a single Ag adatom on Au(111) under 1.5% of biaxial compression by r²SCAN+rVV10 → shortest distance to an Au atom at the most stable adsorption site 2.71 angstrom, height h at the preferred adsorption site, above the top atom of the clean surface 2.11 angstrom, Bader charge in the most favourable adsorption site 0.27 e, absolute Hirshfeld spin moment of the adatom at its most stable site 0.00 Bohr magnetons, hcp-hollow energy minus fcc-hollow energy 0.006 eV